First-principles data

CrNbN2 (P-6m2), no spin by DFT-PBE → bulk modulus B 314 GPa
FeF2 (C2/m), transition: Curie by r²SCAN+U fit to orders, mean field → mean-field Curie temperature from energy mapping 69 K
LaBC3 (Pbam) by DFT-PBE → formation energy per atom -0.26 eV atom⁻¹
Li3Al2H8(BH4) (P1) by DD-RSH-CAM → calculated DD-RSH-CAM direct–fundamental gap difference E_g,dir − E_g 0.06 eV